DFT results

| crystal | symmetry | system | method | result |
|---|---|---|---|---|
| monoclinic Pd3NiFe4B8 | No. 8 | - | DFT (PBE) | formation enthalpy -0.21 eV atom⁻¹ |
| alpha-Sb2Te3 | - | 2D sheet, 1-layer | hybrid DFT (HSE06) | calculated smallest direct gap 1.214 eV |